optB88-vdW on rev-vdW-DF2 geometries gives an ordered monolayer of the thiol C12H26S (R-SH → RS* + ½ H2, R = dodecyl) on bare TiC(100) (5.36 molecules per nm², 1 per cell) (remark: not checked against measurements; noisy by about 0.05 eV) a work function Φ of the uncoated substrate of 4.69 eV.